Calculated properties

- cubic YOF (110) in #216, terminated by YOF over YOF, from the bulk band edges: r2SCAN electron affinity -0.46 eV
- NaBaPdH3 (sodium barium palladium hydride) in #194, (0001) surface plane, terminated by a half-occupied layer of Na over BaPdH3, from the bulk band edges: HSE06 electron affinity 0.63 eV